First-principles data

Q: What does vdW-DF-cx give for Ca2Pd2Sn in Immm?
A: The density of states within about 0.2 eV of the Fermi energy is 0.503 states/eV per atom.

Task: estimate the DD-r²SCANH result for BrCl2I in P-1 (under 8 GPa).
Answer: calculated electronic band gap 2.29 eV

Task: estimate the PET-MAD-S 1.6+D3(BJ) (machine-learned potential) result for Bi3SbSe3Te3 in R3m.
Answer: K0 33 GPa

Task: estimate the GAM result for La3S6Y in P3m1.
Answer: atomic volume 26.8 Å³/atom

Task: estimate the hybrid DFT (HSE06) result for BiInO8Ta2 in P-1.
Answer: formation energy -2.32 eV atom⁻¹

Q: What does hybrid DFT (HSE06) give for CoFe2 in I4/mmm?
A: The calculated electronic band gap is 0.00 eV.

Task: estimate the DFT (r2SCAN) result for TiPtSi in P-62m.
Answer: formation energy -1.03 eV atom⁻¹

Q: What does PET-MAD-S 1.6 (machine-learned potential) give for Na4AuCl3 in Pm-3m?
A: The formation energy is -1.56 eV atom⁻¹.

Q: What does DFT-PBEsol give for MgMo2Pt3 in P4/mmm?
A: The Voigt–Reuss–Hill shear modulus is 123.6 GPa, the E_VRH is 312.9 GPa, the c11 is 468.4 GPa, the c12 is 50.72 GPa, the c13 is 156.2 GPa and the c33 is 337.2 GPa.

Task: estimate the DFT-PBEsol result for CrMoW2 in Fm-3m.
Answer: atomic volume 14.5 Å³/atom

Q: What does DFT (LDA) give for BrCl2La in R-3m?
A: The formation energy is -2.44 eV atom⁻¹.

Q: What does DFT (r2SCAN) give for Ca2H2Se in P-3m1?
A: The CBM effective mass is 0.58 m0.

Q: What does hybrid DFT (HSE06) give for AsBa4Br5 in Immm?
A: The atomic volume is 40.9 Å³/atom.

Q: What does SevenNet-l3i5+D3(BJ) (machine-learned potential) give for 3R-gallium(II) selenide (remark: without LO-TO splitting)?
A: The top zone-centre optical mode is 286 cm^-1.
Measurements on GaSe (R3m) find a highest zone-centre phonon of 307.4 cm⁻¹ (γ, single crystal, 298 K, A1 mode, Raman scattering).

Task: estimate the DFT (r2SCAN) result for FeCo2Ga in Fm-3m (-0.75% uniaxial strain along [111]).
Answer: magnetic moment per atom 1.29 μB per atom
Experiment gives unstrained FeCo2Ga (Fm-3m) a saturation moment per atom of 1.29 μB (at 4.2 or 5 K).

Task: estimate the hybrid DFT (HSE06) result for Al3As2P in P63mc.
Answer: calculated direct band gap 2.661 eV